Tm3Ni6Ga2 [Im-3m, No. 229] by r²SCAN -> root mean square electron velocity on the Fermi surface 0.23 ×10⁶ m/s, ħω_ln 15 meV, Allen–Dynes root-mean-square phonon frequency ω2 16 meV, electron-phonon coupling constant λ times mean square phonon energy 100 meV², phonon energy at which the cumulative electron-phonon coupling λ(ω) reaches half its total 15 meV, maximum phonon energy 35 meV